## OH* on Al/Ni-terminated NiAl(110) precovered with 10.7 O*/nm², periodic surface cell of 0.94 square nanometres
rev-vdW-DF2 results
remark: this method missed its lab check on clean surfaces; the surface itself rearranges; an adsorbed state may be short-lived
E_form using H2O gas and H2 gas as references: -1.08 eV
ΔE_ads relative to the clean surface (positive = weaker adsorption): -0.35 eV

## SiMe3(NHSiMe3) adsorbed on hydroxylated α-Al2O3(0001), with 15.3 bridging OH per nm², molecular adsorption, coverage 0.73 nm⁻²
ωB97M-V//r2SCAN+rVV10 results
remark: not checked against measurements
electronic adsorption energy ΔE_ads, exothermic negative: -0.86 eV

## amorphous In-Ga-Zn oxide (In:Ga:Zn = 2:1:1), O atom (bonded to 2 In and 1 Ga; 2.26 Å from the defect) at an O vacancy (charge +2; the missing O was bonded to 1 In and 2 Ga; nearest metals Ga at 2.3 Å, In at 2.5 Å, Ga at 2.6 Å, In at 3.1 Å and In at 3.6 Å)
DFT-r2SCAN results
remark: such values missed their lab check; a learned potential made the glass
¹⁷O quadrupolar coupling constant C_Q: 5.66 MHz
quadrupolar asymmetry: 0.57

## bare (10-10) face of GaN, surface N atom (bonded to 3 Ga, and to Hf of the adsorbate; level with the adsorbate-free surface's top heavy atom) beside the adsorbed product of the step Hf(NMe2)4 → Hf(NMe2)3* + NMe2*, areal coverage of 1.01 per square nanometer
r2SCAN ΔSCF on r2SCAN+rVV10 geometries results
remark: its lab check passed, but had no case like this; the product may have lower forms
N 1s core-level binding energy (CLBE, from the surface's pre-adsorption vacuum level, aligned to one measured peak): 401.48 eV
nitrogen 1s core-electron binding energy shift (ΔCEBE) from the same level in the substrate: -0.31 eV
initial-state component of the N 1s binding energy shift with respect to the substrate line: -0.37 eV
N 1s final-state shift vs. the substrate line: 0.06 eV

## zinc blende silicon carbide, lithium incorporated on the silicon sublattice, neutral defect with 3 unpaired electrons, concentration 1 × 10²⁰ cm⁻³
r2SCAN + T-matrix and Boltzmann transport results
remark: this method missed its lab check; leaves out scattering by the defect's spin or reorientation; the change in the bonds probably reaches beyond the atoms calculated
⟨τ_ph-def⁻¹⟩ at 2 THz (mass difference only): 0.036 ns⁻¹
⟨τ_ph-def⁻¹⟩ at 3 THz (mass difference only): 0.18 ns⁻¹
⟨τ_ph-def⁻¹⟩ at 4 THz (mass difference only): 0.58 ns⁻¹
⟨τ_ph-def⁻¹⟩ at 6 THz (mass difference only): 2.9 ns⁻¹
⟨τ_ph-def⁻¹⟩ at 8 THz (mass difference only): 10 ns⁻¹
⟨τ_ph-def⁻¹⟩ at 12 THz (mass difference only): 72 ns⁻¹

## Al(Me-amd)(CH3) adsorbed on Ru(0001), Me-amd: N,N'-dimethylacetamidinate
rev-vdW-DF2 results
q_ads (Bader): 0.24 e
ΔΦ_ads at an area of 1.02 nm² per adsorbate: -0.98 eV
highest harmonic wavenumber of the adsorbate: 3039 cm⁻¹

## one K atom on free-standing pristine monolayer 1H-WS2, where it lands
r2SCAN+rVV10 results
Q_B(K): 0.90 e
shortest K–S interatomic distance: 3.10 angstrom

## gas-phase proton-transfer reaction RuOF4 + N2H4 → RuO(NH2NH)F3 + HF
ωB97X-D3(BJ) results
first reactant's reacting Ru–F bond length: 1.83 angstrom
Ru-F Mayer BO (reacting bond, reactant 1): 0.83
Hirshfeld charge q_Ru in reactant 1: 1.00 e
second reactant's reacting H–N bond length: 1.02 angstrom
MBO(H–N) for the reacting bond in the second reactant: 0.99

## fragmentation of a free Ru(OAc) molecule into Ru⁺ + OAc⁻ by inelastic electron scattering
PBE0-D3(BJ)//ωB97X-D3(BJ) results
remark: not checked against measurements; an atom's spin-orbit lowering may be too small
thermochemical threshold at 0 K: 7.71 eV

## a-In–Ga–Zn–O with cation ratio In:Ga:Zn = 10:1:1, O atom (bonded to 2 In and 1 Ga; 3.81 Å from the defect) at an O vacancy holding one H (charge +1; as H on metal; the missing O was bonded to 3 In; nearest metals In at 1.9 Å, In at 2.2 Å, In at 2.8 Å, In at 3.3 Å and In at 3.6 Å)
HSE06 on r2SCAN geometries results
remark: such values missed their lab check; a learned potential made the glass
¹⁷O quadrupolar coupling constant C_Q: 5.13 MHz

## gas-phase reaction La(NMe2)3 + H2O → La(NMe2)2(OH) + HNMe2
ωB97M-V results
remark: not checked against measurements; the saddle lies below the separated products; the reactants first form a complex; a lower saddle may have been missed; the barrier from the reactants' complex may be much higher
enthalpy of activation, ΔH‡, at T = 298 K for a single step, with separated reactants as the zero of enthalpy: -76.1 kJ mol⁻¹
activation Gibbs energy ΔG‡ at 298 K and 1 bar for a single step, with separated reactants as the zero of energy: -36 kJ mol⁻¹
activation Gibbs energy ΔG‡ at 500 K and 1 bar for a single step, with separated reactants as the zero of energy: -8 kJ mol⁻¹
activation Gibbs energy ΔG‡ at 700 K and 1 bar for a single step, with separated reactants as the zero of energy: 21 kJ mol⁻¹
entropy of activation at 298 K and 1 bar (elementary step, from separated reactants): -134 J/(mol K)

## gaseous SnFBr3⁻, doublet, anion of: tribromofluorotin
ωB97X-D3(BJ) results
internuclear separation R(Sn–F): 1.947 angstrom
center–ligand internuclear distance R(Sn–Br): 2.615 angstrom
smallest Br–Sn–Br valence angle: 118 deg
largest ∠Br–Sn–Br: 121 deg
Br–Sn–F valence angle: 95 deg

## gaseous SnH3(NHtBu), name: (tert-butylamido)trihydridotin
ωB97M-V//ωB97X-D3(BJ) results
nitrogen 2p content of the orbital vacated by vertical electron removal: 75 %
carbon 2p content of the orbital vacated by vertical electron removal: 10 %
hydrogen 1s content of the orbital vacated by vertical electron removal: 8 %
root-mean-square radius of the orbital emptied on vertical ionisation: 1.6 angstrom

## the reaction SiF3I* → SiF2I* + F* on Si-terminated hexagonal MoSi2(10-11)
optB88-vdW//rev-vdW-DF2 results
remark: not checked against measurements
ΔE of reaction with adsorbates at infinite separation: -0.56 eV

## transition state of the gas-phase ligand exchange Mo(CH2CHCH2)Cp(CO)2 + Zn(C2H5)2 → Mo(C2H5)Cp(CO)2 + Zn(CH2CHCH2)(C2H5), spin multiplicity 1, reaction step 2/2
ωB97X-D3(BJ) results
distance between the Mo and C atoms whose bond is broken in the reaction: 2.50 angstrom
Mayer bond index of the Mo-C bond that the reaction cleaves: 0.73
distance between the Zn and C atoms whose bond is broken in the reaction: 2.44 angstrom
Mayer bond index of the Zn-C bond that the reaction cleaves: 0.22
distance between the Mo and C atoms that become bonded in the reaction: 2.36 angstrom
MBO of the Mo–C bond that forms in the reaction: 0.72

## amorphous InGaZnO4 of low density (5.24 g/cm³), O atom (bonded to 1 Ga and 3 Zn; 3.85 Å from the defect) at interstitial H (charge +1; as a hydroxyl; nearest metals Zn at 2.6 Å, In at 2.6 Å, In at 2.7 Å, Zn at 2.9 Å and Zn at 3.1 Å)
DFT-r2SCAN results
remark: such values missed their lab check; a learned potential made the glass
¹⁷O quadrupolar coupling constant C_Q: 2.37 MHz
quadrupolar asymmetry: 0.73

## +2 charged peroxide defect (self-trapped holes) in amorphous indium gallium zinc oxide (In:Ga:Zn = 1:1:4), on atoms within a few Å of an O site at the VBM, initial O–Zn bond lengths 1.93, 1.98, 2.00 and 2.04 Å
DFT-HSE06 results
remark: a learned potential made the glass; not checked against measurements, and a related check on crystals missed; a single hole may be bound too weakly; one site in one model; a lower form of another sort isn't counted
effective correlation energy U: -0.79 eV

## Si(100)-(2×1):Br with one Br on each dimer atom, etch step (*Si)2SiBr2 + F(g) → (*Si)SiBr2F + *Si• (F• breaking the Si-Si back bond; once the site has reacted with 1 Br2), in-plane supercell area: 1.18 nm2
rev-vdW-DF2//r2SCAN+rVV10 results
remark: not checked against measurements; includes the strain of a crowded layer; its electronic state is in doubt; one ligand starts as a bridge to another atom; other bonds change too
E(product) − E(separated reactants): -3.94 eV

## the reaction CO* → C* + O* on Al-terminated RuAl(100)
rev-vdW-DF2 results
remark: not checked against measurements
ΔE of reaction with adsorbates at infinite separation: -0.47 eV

## isolated system of one neutral calcium atom and one neutral molybdenum atom, most stable electronic state found within the spin-unrestricted approach
scalar-relativistic CCSD(T) results
remark: less sure, as one determinant describes the pair poorly; unlike r2SCAN's
excess of α over β electrons at an interatomic distance of 1.8 Å: 2

## diamond (carbon), nitrogen interstitial, charge +1, C2 but nearly C2v symmetry, local vibrational mode: the 3rd highest of 3
HSE06 at r2SCAN's lattice results
harmonic frequency ω: 1439 cm⁻¹

## w-aluminum nitride, cerium incorporated on the aluminum sublattice, +1 charge state, 1 × 10²⁰ defects per cm³, excluding scattering by free carriers, isotropic average
HSE06 (partly with r2SCAN force constants) + T-matrix and Boltzmann transport results
remark: the same calculation in r2SCAN missed its lab check on dopants that give free carriers; the defect's scattering is probably a little low
κ_lat at 300 K with the defect modeled as a pure force-constant perturbation: 143 W/(m·K)

## association equilibrium [MoO4]²⁻ + C2H5NO2 ⇄ [MoO3(C2H4NO2)(OH)]²⁻ in aqueous medium, ligand, in any protonation state: glycinate
DLPNO-CCSD(T)/CBS//B3LYP-D4 plus ωB97M-V/SMD solvation with no outer waters results
remark: not checked against measurements, and ωB97M-V/SMD's mean absolute error on binding constants is 8.1 log units
log K at 25 °C: -3.4

## clean (111) facet of Cu2O, ordered monolayer of the sulfonic acid C6H6O3S (R-SO3H → RSO3* + H*, R = phenyl, H* on a surface anion)
BEEF-vdW on rev-vdW-DF2 geometries results
remark: not checked against measurements; a non-stoichiometric surface may be more stable; a small difference, which magnifies errors; at one density or more, not every molecule is bonded to the surface; at one density or more, protons moved, so the layer isn't quite the equation's product; at one density or more, includes a rearrangement of the surface
ΔE_rxn per additional molecule for a coverage change from 3.23 to 4.84 nm⁻² (exothermic if negative): 0.2 eV

## OH-terminated α-cristobalite SiO2(101) with 4.9 single Si-OH groups per nm², band of the Hf-Cl stretch of Cl bonded to Hf (2 modes per cell) at the reacting site after the step O-HfCl3* + H2S → O-HfCl2(SH)* + HCl (earlier: HfCl4 binds at O-H and loses Cl as HCl), slab model with a cell area of 1.6 nm²
DFT-PBEsol results
remark: not checked against measurements; the product may have lower forms; less sure, as it couples to atoms that were held
absolute IR intensity A per cell (E-field perpendicular to the surface): 22 km/mol

## gas-phase reaction Mn(MeCp)(CO)3 + NH3 → Mn(NH2)(CO)3 + MeCpH
transition-state theory on PBE0-D3(BJ) results
remark: not checked against measurements; the saddle lies below the separated products; the barrier from the reactants' complex may be much higher
log10 of the pseudo-first-order rate coefficient (s⁻¹) at 200 °C under 100 Pa of the co-reactant: -21.5
log10 of the pseudo-first-order rate coefficient (s⁻¹) at 300 °C under 100 Pa of the co-reactant: -17.3
log10 of the pseudo-first-order rate coefficient (s⁻¹) at 400 °C under 100 Pa of the co-reactant: -14.3

## (100)-oriented Si0.5Ge0.5 with a 2×1 surface whose dimer atoms each carry one Cl, etch step (*Ge)2(*SiCl)GeCl + HCl(g) → (*Ge)(*SiCl)GeCl2 + *GeH (HCl breaking the Ge-Ge back bond), scission of the 2.45 Å bond at the Ge center initially coordinated by one Cl (2.16 Å), two Ge (2.44, 2.45 Å) and one Si (2.47 Å), 1.22 nm² cell
transition-state theory on HSE06-D3(BJ)//r2SCAN+rVV10 results
remark: r2SCAN+rVV10 missed its lab check on barriers; a lower path may exist; one random arrangement of the alloy
base-10 logarithm of the reaction rate in s⁻¹ per unoccupied site, starting from the gaseous reactant at 1 Torr and 25 °C: -25.3
base-10 logarithm of the reaction rate in s⁻¹ per unoccupied site, starting from the gaseous reactant at 1 Torr and 250 °C: -13.2
base-10 logarithm of the reaction rate in s⁻¹ per unoccupied site, starting from the gaseous reactant at 1 Torr and 600 °C: -6.6
log10 k (k in s⁻¹, reaction from the adsorbed state, 25 °C): -19.0
log10 k (k in s⁻¹, reaction from the adsorbed state, 250 °C): -6.1

## wurtzite Al0.67Sc0.33N(0001) film sandwiched between two Al(111) electrodes under short-circuit boundary conditions, 8 cation planes thick, ordered alloy with zigzag chains of the rarer cation, fcc Al strained to fit the film, abrupt single-domain model, with 1/3 N removed for each outermost cation at its top interface, polarized away from the top interface, planes counted from the interface that the polarization points away from
r2SCAN+rVV10 results
remark: not checked against measurements
mean cation Bader charge q_Bader in cation plane 1: 1.74 e
mean cation Bader charge q_Bader in cation plane 2: 2.21 e
mean cation Bader charge q_Bader in cation plane 3: 2.23 e
mean cation Bader charge q_Bader in cation plane 4: 2.23 e
mean cation Bader charge q_Bader in cation plane 5: 2.23 e
mean cation Bader charge q_Bader in cation plane 6: 2.23 e

## gaseous TiCl3Br, name: bromotrichlorotitanium
ωB97X-D3(BJ) results
center–ligand internuclear distance R(Ti–Cl): 2.156 angstrom
internuclear separation R(Ti–Br): 2.303 angstrom
Br–Ti–Cl valence angle: 109 deg
θ(Cl–Ti–Cl): 110 deg

## single Ta atom on freestanding pristine monolayer 1H-WS2
HSE06+rVV10 on r2SCAN+rVV10 geometries results
remark: the same calculation in r2SCAN+rVV10 missed its lab check; a lower state that displaces an atom of the sheet isn't counted
−ΔE_ads at the most stable site, relative to the free atom: 2.88 eV

## amorphous hydrogenated silicon with 10 at.% hydrogen content (simulated as H12Si108), reaction Si-Si + NH3 → Si-NH2 + H-Si of one molecule with one Si-Si bond, selected typical bond: 2.37 Å, target Si coordination: 4 Si, leaving Si coordination: 4 Si, angles to the bond at the leaving atom: 90°, 96°, 116°
r2SCAN+rVV10 results
remark: barely checked against measurements; a learned potential made the glass; other bonds change too; probably about 0.2 eV too low, to judge by coupled cluster on molecules; the highest of 2 saddles; includes the molecule's move from another atom, where it may react more easily
barrier to reaction from the molecule's energetically most favourable state beside the bond: 0.80 eV

## clean Si0.25Ge0.75(001)-2×1, band of the antisymmetric deformation of GeH3 bonded to Si (2 modes per cell) at the reacting site after the step GeH4(g) → GeH3* + H* (at the two atoms of one dimer (bare Si and bare Si)), 2.5 nm² cell
rev-vdW-DF2 results
remark: not checked against measurements; the product may have lower forms
absolute IR intensity A per cell (E-field perpendicular to the surface): 2.3 km/mol